Cr4Te3Se5 [R3] by GGA-PBEsol → mixing enthalpy with respect to Pa3̄ CrSe₂ and Pa3̄ CrTe₂ 18.17 meV/atom, Poisson's ratio (Hill) 0.242, polycrystalline P-wave velocity 4.674 km/s, S-wave velocity of the polycrystalline material 2.725 km/s, θ_D from elastic constants 333.5 K